Formula  Case  Theory  Remark  Excess length normal to the domain wall [pm]
180° ferroelectric domain wall lying in the (11-20) plane of wurtzite GaN  armchair IDB, ε_11 = ε_22 = -4% (3 = polar axis)  r2SCAN+rVV10  this method missed its lab check  5
180° ferroelectric domain wall lying in the (31-40) plane of wurtzite ZnO  kinked IDB*, kink spacing 3½ cells, migrating by kink motion, +5% biaxial strain perpendicular to the polar axis  r2SCAN+rVV10  this method missed its lab check  4
180° ferroelectric domain wall lying in the (21-30) plane of wurtzite AlN  kinked IDB*, kink spacing 2½ cells, migrating by kink motion, -1% biaxial strain perpendicular to the polar axis  r2SCAN+rVV10  this method missed its lab check  3
the 180° domain wall on (11-20) in wurtzite InN  the armchair inversion boundary  r2SCAN+rVV10  this method missed its lab check; one structure has almost no gap  7